A N substitutional on O (N_O) in Li5TlO4 in P42/nmc (Wyckoff position 8g (0.25, 0.64, 0.02), chemical potential limit giving the lowest defect formation energy) was studied in r²SCAN with HSE06 band edges, where its midgap formation energy equals 4.76 eV. Within r²SCAN with HSE06 band edges, a P-on-Al antisite (P_Al) in Sr3Al2P4 in C2/c (at the defect's most favorable μ limit) (remark: further charges may be stable) is found to have a midgap formation energy of 1.38 eV. A Sn substitutional on In (Sn_In) in In4As3P in P-43m (at the defect's most favorable μ limit) was studied in r²SCAN+rVV10 with HSE06 band edges, where its midgap formation energy equals -0.21 eV. Within r²SCAN+rVV10 with HSE06 band edges, a P vacancy defect (Vac_P) in Ba2CaAl2P4 in C2/m (4i, frac. coords. 0.47 0 0.25, growth conditions minimizing the defect's E_form) (remark: further charges may be stable) is found to have a midgap formation energy of 0.24 eV.